Simulation summary

| formula | space group | system | theory | remark | result | experiment |
|---|---|---|---|---|---|---|
| TlOCl | - | freestanding sheet | HSEsol | - | electron affinity 6.23 eV | - |
| ScAg₂Zn | P4mm, No. 99 | neutral Sc vacancy, 32-atom simulation cell | PBEsol | - | near-Fermi-level density of states (DOS, window half-width ≈ 0.4 eV) 0.574 states/eV per atom | - |
| Cu₂O | Cmcm, No. 63 | (110) facet, film 13.1 angstroms in thickness | HSE06 | - | electron affinity 4.29 eV | Cu2O (cuprite, Pn-3m): electron affinity 3.1 eV (300 K, approximate) |
| Ti₂MoSb | P4/mmm, No. 123 | - | HSE06 | - | near-Fermi-level density of states (DOS, window half-width ≈ 0.4 eV) 0.495 states/eV per atom | - |
| CaYZn₄ | Immm, No. 71 | - | r²SCAN | - | calculated Eg 0.00 eV | - |
| SnSiO₃ | Cmcm, No. 63 | - | r2SCAN+D3(BJ) | - | atomic volume 11.5 Å³ per atom | - |
| CdHg₆Te₇ | Cm, No. 8 | Se dopant on a Te site (site 6 of 7), substituted fraction x = 1/21 | r2SCAN+SOC | doubtful: it includes the strain energy of another functional's geometry | ΔE_sub -0.04 eV | - |
| CaAuInGa | Cmc21 | (010) surface, 15.8 Å film | r²SCAN | - | near-Fermi-level density of states (DOS, window half-width ≈ 0.2 eV) 0.337 states/eV per atom | - |
| SnB₄O₇ | Pmn2₁, No. 31 | Ga dopant on a B site (site 1 of 2), substituted fraction x = 1/16 | HSE06 | - | calculated widest band gap in the vicinity of the Fermi level 4.797 eV; calculated electronic gap between occupied and empty levels 4.797 eV | - |
| Cu₂SiSeTe₂ | Cmc2₁, No. 36 | (100) facet, film 12.2 angstroms in thickness | LAK | - | ionization potential (IP) 4.57 eV | - |
| L12 TiIr₃ | - | (111) facet, film 8.9 angstroms in thickness | r²SCAN | - | surface energy σ 2.74 J m-2 | - |
| Cu₂GeS₃ | Imm2, No. 44 | Mn dopant on a Ge site, substituted fraction x = 1/5 | HSE06 | doubtful: it includes the strain energy of another functional's geometry | ΔE_sub -0.42 eV | - |
| SrRhZn | - | (100) surface slab, approximately 9 Å thick, indexed in the ordered unit cell, with Cu on the outermost Rh sites | HSE06 | doubtful | near-Fermi-level density of states (DOS, window half-width ≈ 0.2 eV) 0.500 states/eV per atom | - |
| V2Ru3 | I4/mmm | Mn substituting for V, 1 in 10 | r²SCAN | - | near-Fermi-level density of states (DOS, window half-width ≈ 0.4 eV) 0.742 states/eV per atom; degree of spin polarisation around EF 7.24 %; total spin moment ms of the cell 4.58 μ_B; largest local magnetic moment (spin contribution) 3.658 μ_B | - |
| Ga5PAs3Sb | Imm2 | - | HSE03 | - | calculated Eg^dir 0.951 eV | - |
| Sr₂Pt₂In | C2/c, No. 15 | (010) facet, film 5.9 angstroms in thickness | PBEsol | - | surface energy σ 0.98 J m-2 | - |
| Sc₅Pd₄Zn | P4/mmm, No. 123 | neutral Zn vacancy, 40-atom cell, chemical potentials of the pure elements | SOGGA | doubtful: it includes the strain energy of another functional's geometry | formation energy E_f 1.60 eV | - |
| CdIn₂GeN₄ | I4̄2m, No. 121 | neutral Ar interstitial, 32-atom cell, chemical potentials of the pure elements | r²SCAN | - | formation energy E_f 7.74 eV | - |
| Ag2TeI6 | - | Bi substituting for Te in a sheet, 1 in 4 | PBEsol | - | calculated widest band gap in the vicinity of the Fermi level 1.339 eV; calculated electronic gap between occupied and empty levels 0.000 eV | - |
| TiNi₇ | Fm3̄m, No. 225 | Hf dopant on a Ti site, substituted fraction x = 1/4 | HSE06 | - | largest local magnetic moment (spin contribution) 1.263 μ_B | - |
| Au₃In₂Bi | Cmcm, No. 63 | (010) facet, film 11.5 angstroms in thickness | PBEsol | - | electron work function 4.09 eV | - |
| PbSnSSe | R3̄m, No. 166 | (101̄0) facet, film 6.0 angstroms in thickness | rMS-RPBEl | - | ionization potential (IP) 4.72 eV | - |
| MgLaSc₂Pd₄ | R3̄m, No. 166 | (112̄0) facet, film 9.1 angstroms in thickness | HSE06 | - | electron work function 3.51 eV | - |
| Mg₂Cd₄ZnSe₇ | R3m, No. 160 | neutral Cd vacancy (site 3 of 4), 42-atom simulation cell | r2SCAN+D4 | doubtful: the moment doesn't fit the electron count, so bands are partly filled on this k-mesh | total spin moment ms of the cell 1.75 μ_B; largest local magnetic moment (spin contribution) 0.408 μ_B | - |